Relaxed structures from a DFT study of a Si vacancy near the interface of SiO2 on Si(111)

They can include metastable forms and reference structures, such as a clean host or a free molecule. Learned potentials proposed many of the starting structures, and made any amorphous part.

A periodic cell (H6O85Si181, charge -3, net moment 1 μB), relaxed in r2SCAN:
272
Lattice="11.5491 0 0 0 13.3358 0 -0.2515 0.7446 30.4363" pbc="T T T"
Si 9.58 3.601 0.602
Si 11.449 0.237 0.71
Si 1.845 10.285 0.739
Si 5.627 10.332 0.718
Si 9.607 10.298 0.659
Si 7.758 0.128 0.771
Si 3.825 0.361 0.824
Si 1.979 3.435 0.784
Si 0.043 6.907 0.759
Si 3.77 6.922 0.777
Si 5.737 3.554 0.876
Si 7.627 6.863 0.872
Si 7.614 9.181 1.373
Si 7.717 2.406 1.466
Si 11.488 2.47 1.474
Si 1.901 5.715 1.515
Si 9.621 5.799 1.496
Si 11.469 9.145 1.495
Si 3.751 9.158 1.531
Si 1.874 12.534 1.467
Si 5.683 5.793 1.605
Si 5.742 12.518 1.552
Si 9.694 12.387 1.724
Si 3.853 2.483 1.781
Si 7.572 9.185 3.789
Si 11.271 9.425 3.829
Si 1.599 12.477 3.834
Si 7.796 2.309 3.852
Si 11.496 2.483 3.862
Si 5.705 5.789 3.938
Si 9.576 5.8 3.856
Si 1.829 5.871 3.876
Si 3.714 9.179 3.881
Si 5.779 12.451 3.909
Si 3.825 2.502 4.069
Si 10.482 11.932 4.259
Si 9.75 1.089 4.644
Si 1.865 1.344 4.638
Si 7.677 4.606 4.606
Si 11.485 4.703 4.649
Si 5.67 8.057 4.624
Si 9.498 8.055 4.571
Si 1.691 8.179 4.579
Si 3.683 11.435 4.593
Si 7.883 11.386 4.605
Si 5.789 1.342 4.677
Si 3.755 4.758 4.726
Si 11.287 11.477 6.733
Si 1.786 8.098 6.936
Si 1.801 1.362 7.005
Si 5.718 1.365 7.024
Si 9.56 1.381 6.981
Si 7.624 4.716 6.966
Si 11.462 4.724 7
Si 5.67 8.074 6.981
Si 9.505 8.081 6.954
Si 3.692 11.391 6.958
Si 7.583 11.352 6.952
Si 3.749 4.742 7.054
Si 1.676 10.348 7.64
Si 11.434 6.963 7.746
Si 7.639 0.238 7.767
Si 11.429 0.234 7.808
Si 3.75 0.273 7.776
Si 1.823 3.594 7.784
Si 5.699 3.608 7.761
Si 9.532 3.603 7.76
Si 7.594 6.949 7.757
Si 3.72 6.986 7.753
Si 5.636 10.3 7.754
Si 9.519 10.303 7.772
Si 1.763 10.278 10.031
Si 7.614 0.248 10.12
Si 3.754 0.271 10.148
Si 1.83 3.603 10.134
Si 5.709 3.609 10.107
Si 9.536 3.612 10.109
Si 7.596 6.945 10.129
Si 3.743 6.957 10.106
Si 11.459 6.952 10.11
Si 5.66 10.279 10.116
Si 9.521 10.273 10.133
Si 11.435 0.254 10.158
Si 3.704 9.185 10.849
Si 3.781 2.52 10.888
Si 7.627 2.472 10.886
Si 11.443 2.49 10.898
Si 1.834 5.829 10.905
Si 5.661 5.825 10.899
Si 9.539 5.84 10.885
Si 7.594 9.174 10.913
Si 11.432 9.158 10.939
Si 1.815 12.464 10.888
Si 5.685 12.491 10.931
Si 9.508 12.481 10.968
Si -0.093 2.49 13.24
Si 3.803 2.544 13.237
Si 7.649 2.465 13.237
Si 9.563 5.837 13.234
Si 3.728 9.161 13.2
Si 1.813 12.44 13.234
Si 1.858 5.821 13.272
Si 5.667 5.803 13.265
Si 11.429 9.134 13.322
Si 7.611 9.168 13.279
Si 5.686 12.487 13.3
Si 9.484 12.486 13.343
Si 1.877 1.367 13.841
Si 7.646 4.699 13.934
Si 5.666 8.048 13.942
Si 5.707 1.403 14.017
Si -0.07 4.704 14.022
Si 3.751 11.353 14.024
Si 9.563 1.387 14.117
Si 1.848 8.038 14.052
Si 9.489 8.014 14.13
Si 11.414 11.369 14.072
Si 3.755 4.729 14.178
Si 7.572 11.351 14.188
Si 1.926 1.34 16.125
Si 7.688 4.655 16.254
Si 5.678 8.034 16.266
Si 5.714 1.406 16.361
Si -0.026 4.706 16.371
Si 1.876 8.033 16.411
Si 3.732 11.332 16.373
Si 11.368 11.356 16.432
Si 9.604 1.402 16.511
Si 9.458 7.942 16.532
Si 3.768 4.728 16.629
Si 7.538 11.322 16.615
Si 3.8 13.575 17.029
Si 1.811 3.447 17.149
Si 1.761 10.268 17.102
Si 0.069 13.614 17.067
Si 5.796 3.631 17.156
Si 9.615 3.669 17.24
Si 7.432 6.781 17.172
Si -0.05 6.923 17.167
Si 7.608 13.635 17.168
Si 3.845 7.039 17.316
Si 5.549 10.143 17.282
Si 9.485 10.159 17.313
H 3.759 13.605 18.51
O 1.524 2.995 18.741
O 6.898 6.454 18.739
O 1.656 10.303 18.746
O 0.546 13.778 18.66
O 7.427 0.516 18.806
O 6.134 3.853 18.778
O 9.739 3.889 18.894
O 4.134 7.418 18.935
O 5.242 9.835 18.91
O 9.559 9.951 18.975
Si 1.2 1.629 19.545
Si 0.154 6.818 19.49
Si 6.558 5.146 19.663
H 1.188 5.835 19.893
Si 4.537 8.708 19.866
O 10.241 6.273 20.053
O 0.594 8.276 20.127
O 7.963 11.659 20.124
Si 9.525 4.812 20.216
Si 1.614 9.547 20.159
Si 8.035 13.268 20.16
O 2.546 1.099 20.276
O 9.557 13.757 20.35
Si 8.904 10.372 20.387
O 7.93 4.88 20.481
O 3.14 9.172 20.547
O 0.136 1.901 20.732
O 5.315 5.321 20.711
O 7.999 9.22 21.069
O 5.532 8.477 21.157
O 1.116 10.629 21.248
Si 10.648 0.883 21.439
O 7.224 13.809 21.418
O 4.788 1.418 21.541
O 10.155 4.165 21.544
O 10.046 10.726 21.459
Si 3.187 1.479 21.695
Si -0.115 11.284 22.04
O -0.134 12.898 21.962
O 2.736 2.977 22.136
Si 6.72 9.141 22.061
Si 5.2 5.473 22.317
Si 6.043 0.882 22.394
O 10.004 1.771 22.643
O 1.414 6.862 22.608
O 6.34 10.616 22.619
O 6.652 6.058 22.7
O 3.956 6.422 22.784
Si 10.439 3.329 22.881
O 2.684 13.786 22.852
H 0.649 7.31 22.975
O 5.113 4.087 23.156
O 0.435 3.367 23.263
O 5.565 12.969 23.272
O 6.616 1.994 23.399
Si 2.002 3.382 23.53
O 7.102 8.378 23.462
Si 2.564 6.351 23.632
O 0.009 10.836 23.575
Si 6.056 11.573 23.887
Si 7.033 6.865 24.032
O 9.716 4.004 24.143
O 2.417 4.816 24.078
Si 6.014 3.244 24.203
Si 2.312 0.707 24.418
O 8.442 6.314 24.643
O 2.403 2.3 24.663
O 0.79 13.605 24.677
O 7.252 4.043 24.827
O 4.838 11.038 24.796
O 2.32 10.884 24.942
O 7.339 11.804 24.858
H 9.902 13.091 24.879
O 2.397 7.15 25.038
Si 0.739 10.586 24.985
Si 8.669 4.752 25.095
O 5.809 6.583 25.077
O 0.61 9.024 25.318
O 5.096 2.778 25.443
O 3.346 13.24 25.362
Si 3.572 11.65 25.595
Si 11.145 13.078 25.646
Si 1.491 7.936 26.128
O 0.049 11.565 26.069
Si 7.555 11.981 26.465
O 9.121 4.657 26.639
Si 5.754 6.242 26.672
O 10.986 0.667 26.94
O 8.956 11.272 26.858
O 7.545 13.532 26.901
Si 5.144 3.207 27.01
O 0.355 7.129 26.973
O 5.831 4.679 27.064
O 7.066 7.007 27.169
O 2.499 8.584 27.213
O 6.372 11.237 27.242
O 3.781 11.42 27.18
O 4.381 6.782 27.294
O 3.669 3.283 27.628
O 5.976 2.107 27.837
O 8.53 2.407 27.797
O 10.975 3.173 27.806
O 10.643 9.37 27.796
Si 9.455 3.711 27.926
O 1.594 1.761 27.955
O 4.919 9.211 28.038
Si 5.041 10.821 28.025
Si 7.377 1.328 28.055
Si -0.008 1.672 28.073
O 9.485 7.046 28.11
Si 10.923 7.786 28.104
Si 3.786 8.067 28.061
Si 9.318 10.273 28.087
O 8.079 9.231 28.224
Si 7.985 7.622 28.318
Si 2.722 2.611 28.75
O 9.239 4.423 29.36
O 9.445 11.139 29.428
O 11.063 1.09 29.489
O 0.039 7.611 29.547
O 5.099 11.356 29.528
O 7.476 14.043 29.533
O 3.561 1.556 29.647
O 2.017 3.801 29.61
O 3.402 7.665 29.555
O 7.277 7.233 29.691
H 1.62 10.976 29.679
H 5.356 4.304 29.824

A periodic cell (H6O85Si181, charge -3, net moment 1 μB), relaxed in r2SCAN:
272
Lattice="11.5491 0 0 0 13.3358 0 -0.2515 0.7446 30.4363" pbc="T T T"
Si 11.112 0.309 0.627
Si 9.562 3.657 0.593
Si 9.314 10.622 0.605
Si 1.739 10.322 0.734
Si 5.507 10.381 0.724
Si 3.799 0.342 0.832
Si 1.971 3.46 0.757
Si 3.754 6.909 0.761
Si 11.515 7.059 0.772
Si 8.616 13.069 0.755
Si 5.826 3.437 0.863
Si 7.577 6.895 0.856
Si 7.503 9.22 1.335
Si 7.849 2.234 1.42
Si 11.467 2.512 1.429
Si 1.693 12.574 1.42
Si 5.882 12.568 1.44
Si 1.84 5.769 1.479
Si 9.584 5.86 1.464
Si 3.663 9.161 1.501
Si 11.278 9.359 1.468
Si 5.678 5.729 1.57
Si 3.857 2.491 1.751
Si 9.433 12.559 3.529
Si 7.562 9.217 3.739
Si 7.666 2.479 3.785
Si 11.427 2.503 3.811
Si 1.834 5.806 3.844
Si 9.552 5.842 3.826
Si 3.715 9.18 3.848
Si 11.397 9.228 3.818
Si 1.761 12.51 3.791
Si 5.657 12.498 3.789
Si 5.663 5.832 3.903
Si 3.777 2.498 4.04
Si 11.319 11.474 4.543
Si 9.532 1.325 4.608
Si 1.792 1.38 4.64
Si 5.736 1.365 4.641
Si 7.619 4.708 4.591
Si 11.45 4.711 4.631
Si 1.774 8.062 4.58
Si 5.665 8.085 4.603
Si 9.479 8.084 4.575
Si 3.71 11.421 4.595
Si 7.615 11.436 4.565
Si 3.746 4.738 4.713
Si 1.801 8.053 6.943
Si 7.59 11.381 6.932
Si 11.407 11.403 6.918
Si 1.798 1.371 7.002
Si 5.701 1.369 6.992
Si 9.528 1.377 6.965
Si 3.746 4.73 7.042
Si 7.613 4.722 6.953
Si 11.448 4.72 6.984
Si 5.668 8.069 6.966
Si 9.499 8.064 6.953
Si 3.721 11.391 6.964
Si 11.431 6.95 7.749
Si 1.777 10.277 7.724
Si 3.747 0.275 7.771
Si 7.613 0.25 7.768
Si 11.422 0.256 7.79
Si 1.813 3.601 7.78
Si 5.694 3.603 7.751
Si 9.521 3.6 7.751
Si 7.583 6.944 7.761
Si 3.735 6.963 7.761
Si 5.661 10.291 7.751
Si 9.507 10.284 7.757
Si 3.75 0.267 10.143
Si 1.825 3.598 10.13
Si 5.708 3.599 10.099
Si 9.529 3.606 10.102
Si 3.75 6.939 10.113
Si 7.593 6.939 10.132
Si 11.456 6.941 10.114
Si 1.794 10.246 10.089
Si 5.672 10.273 10.116
Si 9.523 10.269 10.127
Si 7.605 13.581 10.121
Si 11.427 13.581 10.147
Si 3.777 2.515 10.883
Si 7.624 2.468 10.886
Si 11.438 2.482 10.889
Si 1.834 5.82 10.909
Si 5.665 5.809 10.906
Si 9.534 5.831 10.887
Si 11.43 9.143 10.945
Si 3.735 9.159 10.875
Si 7.601 9.166 10.916
Si 1.814 12.457 10.883
Si 5.68 12.484 10.929
Si 9.501 12.476 10.963
Si -0.096 2.477 13.232
Si 3.8 2.535 13.233
Si 7.647 2.455 13.238
Si 9.558 5.826 13.237
Si 3.741 9.142 13.221
Si 1.807 12.431 13.23
Si 1.857 5.81 13.275
Si 5.668 5.788 13.272
Si 11.422 9.12 13.329
Si 7.615 9.157 13.284
Si 5.681 12.476 13.298
Si 9.48 12.476 13.34
Si 1.875 1.357 13.834
Si 7.645 4.686 13.946
Si 5.703 1.393 14.011
Si -0.073 4.692 14.016
Si 5.677 8.029 13.958
Si 3.747 11.341 14.022
Si 9.562 1.375 14.114
Si 1.847 8.026 14.056
Si 9.486 7.999 14.144
Si 11.41 11.357 14.067
Si 3.754 4.717 14.181
Si 7.568 11.341 14.185
Si 1.925 1.328 16.117
Si 7.684 4.637 16.268
Si 5.681 8.011 16.284
Si 5.71 1.391 16.353
Si -0.034 4.691 16.363
Si 1.871 8.019 16.415
Si 3.724 11.318 16.369
Si 11.36 11.342 16.426
Si 9.604 1.385 16.508
Si 3.765 4.712 16.631
Si 9.447 7.922 16.55
Si 7.53 11.307 16.609
Si 3.797 13.56 17.022
Si 1.804 3.435 17.139
Si 1.752 10.256 17.102
Si 0.07 13.598 17.061
Si 5.791 3.609 17.164
Si 9.614 3.651 17.244
Si 7.421 6.752 17.21
Si -0.055 6.905 17.166
Si 7.604 13.618 17.158
Si 3.839 7.022 17.322
Si 5.539 10.128 17.283
Si 9.477 10.148 17.314
H 3.758 13.592 18.503
O 0.563 13.761 18.648
O 1.503 2.991 18.728
O 1.64 10.303 18.744
O 7.416 0.499 18.793
O 6.124 3.813 18.787
O 6.88 6.408 18.772
O 9.745 3.868 18.895
O 4.127 7.398 18.942
O 5.224 9.822 18.908
O 9.545 9.962 18.976
Si 1.2 1.62 19.535
Si 0.134 6.808 19.491
Si 6.547 5.092 19.696
H 1.164 5.83 19.917
Si 4.52 8.696 19.868
O 10.215 6.264 20.037
O 0.566 8.274 20.109
O 7.93 11.649 20.136
Si 9.528 4.791 20.219
Si 1.593 9.54 20.155
Si 8.028 13.258 20.15
O 2.56 1.117 20.254
O 9.563 13.719 20.311
Si 8.882 10.366 20.389
O 7.933 4.826 20.495
O 3.118 9.159 20.537
O 0.128 1.878 20.715
O 5.309 5.227 20.758
O 7.984 9.198 21.053
O 5.513 8.47 21.158
O 1.09 10.616 21.247
Si 10.631 0.865 21.417
O 7.242 13.846 21.402
O 4.812 1.464 21.514
O 10.2 4.168 21.539
O 10.021 10.719 21.464
Si 3.21 1.514 21.667
Si -0.138 11.275 22.043
O -0.151 12.889 21.963
O 2.748 3.015 22.096
Si 6.711 9.125 22.057
Si 6.048 0.895 22.376
Si 5.191 5.412 22.368
O 9.949 1.762 22.594
O 1.451 6.991 22.593
O 6.361 10.604 22.616
O 6.646 6.015 22.705
O 3.955 6.385 22.806
O 2.715 13.818 22.823
Si 10.444 3.297 22.867
H 0.696 7.45 22.968
O 5.547 12.955 23.2
O 0.438 3.218 23.252
O 5.095 4.063 23.273
O 6.616 1.974 23.418
O 7.085 8.35 23.449
Si 2.001 3.376 23.498
Si 2.543 6.378 23.625
O -0.015 10.828 23.578
Si 6.052 11.584 23.862
O 2.291 4.845 24.022
Si 7.04 6.838 24.024
O 9.761 4.005 24.133
Si 6.05 3.207 24.274
Si 2.363 0.736 24.396
O 2.494 2.33 24.631
O 8.47 6.315 24.601
O 0.837 13.648 24.65
O 7.305 4.031 24.825
O 4.84 11.035 24.767
O 7.315 11.861 24.843
H 9.941 13.135 24.829
O 2.317 10.92 24.894
Si 0.739 10.616 24.982
Si 8.712 4.764 25.078
O 5.836 6.538 25.086
O 2.38 7.141 25.051
O 0.63 9.057 25.341
O 3.388 13.252 25.334
O 5.232 2.698 25.566
Si 3.578 11.657 25.565
Si 11.177 13.136 25.608
Si 1.501 7.955 26.144
O 0.067 11.622 26.052
Si 7.544 12.033 26.451
O 9.168 4.729 26.62
Si 5.804 6.217 26.688
O 8.939 11.296 26.815
O 11.008 0.756 26.877
O 7.579 13.578 26.891
O 0.359 7.182 27.012
Si 5.274 3.169 27.126
O 5.926 4.665 27.113
O 7.113 7.013 27.146
O 3.764 11.405 27.147
O 2.544 8.584 27.201
O 6.356 11.31 27.247
O 4.431 6.764 27.307
O 8.606 2.453 27.715
O 3.785 3.279 27.701
O 1.635 1.845 27.846
O 11.029 3.271 27.776
O 10.622 9.432 27.779
Si 9.496 3.773 27.902
Si 0.034 1.76 28.004
O 6.099 2.103 28.018
Si 3.832 8.066 28.046
O 4.957 9.219 28
Si 5.029 10.836 28.009
Si 7.533 1.325 28.113
Si 10.921 7.861 28.123
Si 9.284 10.317 28.062
O 9.497 7.099 28.165
O 8.055 9.263 28.189
Si 7.983 7.658 28.315
Si 2.74 2.623 28.74
O 9.241 4.455 29.344
O 11.142 1.173 29.421
O 9.38 11.178 29.404
O 3.427 7.681 29.539
O 5.022 11.354 29.515
O 7.859 13.997 29.533
O 2.022 3.817 29.589
O 0.038 7.748 29.575
O 3.478 1.514 29.653
O 7.236 7.28 29.671
H 1.514 11.009 29.675
H 5.366 4.254 29.823

A periodic cell (H6O85Si181, charge -2), relaxed in r2SCAN:
272
Lattice="11.5491 0 0 0 13.3358 0 -0.2515 0.7446 30.4363" pbc="T T T"
Si 11.114 0.307 0.626
Si 9.568 3.652 0.591
Si 9.317 10.62 0.605
Si 1.746 10.317 0.732
Si 5.513 10.376 0.722
Si 8.609 13.069 0.734
Si 3.803 0.339 0.827
Si 1.976 3.456 0.756
Si 3.758 6.903 0.759
Si 11.518 7.055 0.772
Si 5.833 3.431 0.861
Si 7.581 6.889 0.854
Si 7.509 9.214 1.332
Si 7.856 2.227 1.416
Si 11.474 2.509 1.43
Si 1.698 12.569 1.414
Si 5.889 12.564 1.435
Si 1.844 5.765 1.476
Si 9.588 5.855 1.463
Si 3.67 9.156 1.498
Si 11.284 9.356 1.466
Si 5.683 5.722 1.567
Si 3.864 2.487 1.747
Si 9.452 12.55 3.53
Si 7.571 9.212 3.734
Si 7.677 2.472 3.781
Si 11.436 2.5 3.809
Si 1.841 5.802 3.841
Si 9.559 5.836 3.824
Si 3.724 9.175 3.844
Si 11.406 9.224 3.815
Si 1.771 12.505 3.786
Si 5.669 12.494 3.783
Si 5.671 5.826 3.899
Si 3.786 2.494 4.036
Si 11.332 11.468 4.542
Si 9.542 1.319 4.603
Si 1.801 1.376 4.633
Si 5.745 1.36 4.635
Si 7.627 4.701 4.585
Si 11.457 4.708 4.627
Si 1.783 8.058 4.574
Si 5.674 8.08 4.596
Si 9.487 8.079 4.569
Si 3.721 11.417 4.587
Si 7.628 11.431 4.557
Si 3.753 4.734 4.707
Si 7.619 4.718 6.947
Si 1.808 8.05 6.937
Si 9.506 8.061 6.947
Si 7.597 11.378 6.924
Si 11.417 11.4 6.914
Si 1.807 1.369 6.995
Si 5.709 1.366 6.985
Si 9.536 1.375 6.959
Si 3.753 4.727 7.036
Si 11.454 4.718 6.979
Si 5.675 8.065 6.959
Si 3.73 11.387 6.955
Si 5.7 3.6 7.746
Si 9.527 3.599 7.746
Si 11.437 6.948 7.744
Si 1.786 10.275 7.718
Si 5.668 10.287 7.744
Si 7.62 0.247 7.76
Si 3.755 0.271 7.763
Si 11.43 0.254 7.783
Si 1.819 3.598 7.773
Si 7.59 6.94 7.755
Si 3.741 6.96 7.755
Si 9.514 10.281 7.75
Si 3.754 0.265 10.134
Si 1.826 3.597 10.123
Si 5.708 3.598 10.095
Si 9.528 3.606 10.096
Si 3.752 6.939 10.107
Si 7.595 6.938 10.125
Si 11.457 6.94 10.109
Si 1.797 10.246 10.083
Si 5.673 10.271 10.108
Si 9.525 10.268 10.121
Si 7.608 13.581 10.114
Si 11.43 13.582 10.14
Si 3.776 2.514 10.881
Si 7.623 2.468 10.886
Si 11.435 2.484 10.886
Si 1.834 5.82 10.908
Si 5.664 5.809 10.906
Si 9.533 5.831 10.886
Si 11.431 9.144 10.944
Si 3.735 9.16 10.874
Si 7.601 9.166 10.915
Si 1.815 12.458 10.88
Si 5.682 12.482 10.927
Si 9.502 12.477 10.96
Si -0.103 2.479 13.23
Si 3.796 2.534 13.231
Si 7.643 2.458 13.239
Si 9.555 5.828 13.237
Si 3.739 9.144 13.221
Si 1.81 12.434 13.227
Si 1.854 5.81 13.275
Si 5.665 5.789 13.273
Si 11.423 9.123 13.328
Si 7.612 9.158 13.283
Si 5.683 12.476 13.296
Si 9.481 12.477 13.337
Si 1.865 1.362 13.845
Si 5.695 1.393 14.021
Si -0.08 4.696 14.027
Si 7.639 4.689 13.957
Si 5.671 8.033 13.971
Si 3.745 11.347 14.032
Si 9.552 1.377 14.124
Si 1.842 8.027 14.066
Si 11.407 11.362 14.074
Si 3.746 4.718 14.189
Si 9.481 8.004 14.151
Si 7.565 11.344 14.196
Si 1.911 1.332 16.129
Si 7.672 4.641 16.279
Si 5.67 8.016 16.297
Si 5.697 1.392 16.364
Si -0.044 4.698 16.375
Si 1.86 8.021 16.426
Si 3.718 11.323 16.381
Si 11.354 11.344 16.434
Si 9.59 1.388 16.522
Si 3.754 4.714 16.644
Si 9.439 7.925 16.557
Si 7.524 11.31 16.624
Si 3.78 13.566 17.036
Si 1.744 10.26 17.116
Si 0.057 13.601 17.078
Si 1.79 3.439 17.157
Si 5.78 3.612 17.18
Si 7.411 6.756 17.225
Si -0.066 6.911 17.184
Si 7.588 13.623 17.178
Si 9.601 3.656 17.259
Si 3.827 7.027 17.338
Si 5.53 10.133 17.299
Si 9.47 10.148 17.33
H 3.739 13.602 18.516
O 1.486 2.992 18.738
O 0.555 13.764 18.657
O 7.4 0.507 18.807
O 6.12 3.817 18.796
O 6.867 6.409 18.779
O 1.629 10.306 18.753
O 9.736 3.879 18.903
O 5.21 9.826 18.917
O 4.114 7.406 18.951
O 9.544 9.95 18.984
Si 0.126 6.814 19.512
Si 1.189 1.621 19.553
Si 6.537 5.095 19.712
H 1.16 5.833 19.921
Si 4.509 8.701 19.885
O 10.205 6.271 20.045
O 0.556 8.281 20.119
O 7.93 11.647 20.115
Si 9.521 4.797 20.235
Si 1.581 9.549 20.171
Si 8.019 13.256 20.162
O 2.553 1.119 20.26
O 9.552 13.726 20.316
Si 8.875 10.364 20.397
O 7.926 4.83 20.503
O 3.107 9.167 20.547
O 0.113 1.879 20.724
O 5.296 5.232 20.763
O 7.972 9.199 21.055
O 5.505 8.472 21.165
O 1.077 10.63 21.251
Si 10.614 0.87 21.431
O 7.232 13.821 21.418
O 4.807 1.453 21.514
O 10.198 4.173 21.547
O 10.011 10.724 21.47
Si 3.207 1.509 21.677
O -0.17 12.894 21.976
O 2.747 3.01 22.102
Si 6.703 9.13 22.066
Si -0.151 11.281 22.058
Si 6.039 0.89 22.388
Si 5.181 5.419 22.376
O 9.932 1.772 22.601
O 1.431 6.978 22.599
O 6.35 10.613 22.612
O 6.636 6.029 22.703
O 3.941 6.388 22.806
O 2.708 13.812 22.827
Si 10.441 3.302 22.878
H 0.678 7.432 22.982
O 5.536 12.959 23.222
O 0.437 3.208 23.251
O 5.092 4.067 23.275
O 6.613 1.98 23.413
Si 1.999 3.371 23.505
O 7.078 8.358 23.457
Si 2.531 6.374 23.63
O -0.023 10.822 23.586
Si 6.044 11.582 23.87
O 2.288 4.84 24.028
Si 7.034 6.844 24.028
O 9.769 4.02 24.143
Si 6.049 3.211 24.273
Si 2.357 0.729 24.402
O 2.49 2.323 24.637
O 8.464 6.322 24.601
O 0.83 13.642 24.651
O 7.308 4.034 24.818
O 4.834 11.026 24.773
O 7.314 11.849 24.844
H 9.936 13.129 24.835
O 2.31 10.912 24.898
Si 0.733 10.611 24.992
Si 8.71 4.772 25.082
O 5.83 6.536 25.087
O 2.373 7.14 25.052
O 0.62 9.052 25.349
O 3.381 13.244 25.339
O 5.232 2.702 25.564
Si 3.571 11.649 25.57
Si 11.172 13.132 25.614
Si 1.495 7.951 26.148
O 0.063 11.62 26.061
Si 7.543 12.027 26.451
O 9.16 4.734 26.625
Si 5.802 6.218 26.69
O 8.938 11.292 26.82
O 11.006 0.755 26.88
O 7.578 13.576 26.882
O 0.356 7.174 27.017
Si 5.276 3.172 27.124
O 5.931 4.666 27.113
O 7.106 7.023 27.145
O 2.54 8.581 27.204
O 6.354 11.308 27.249
O 3.76 11.398 27.152
O 4.427 6.76 27.308
O 8.61 2.451 27.715
O 3.788 3.281 27.703
O 1.636 1.844 27.845
O 11.031 3.273 27.769
O 10.622 9.428 27.786
Si 9.498 3.773 27.899
Si 0.036 1.762 28.001
O 6.1 2.103 28.013
Si 3.829 8.062 28.046
O 4.955 9.215 28.006
Si 5.028 10.831 28.009
Si 7.533 1.324 28.101
Si 10.918 7.855 28.125
Si 9.285 10.315 28.066
O 9.493 7.095 28.167
O 8.056 9.264 28.205
Si 7.981 7.657 28.315
Si 2.743 2.621 28.737
O 9.248 4.449 29.346
O 11.144 1.182 29.423
O 9.387 11.18 29.408
O 3.426 7.675 29.541
O 5.025 11.351 29.517
O 7.856 13.992 29.521
O 2.025 3.813 29.591
O 0.036 7.741 29.578
O 3.481 1.511 29.652
O 7.236 7.271 29.673
H 1.521 11.002 29.674
H 5.375 4.246 29.822
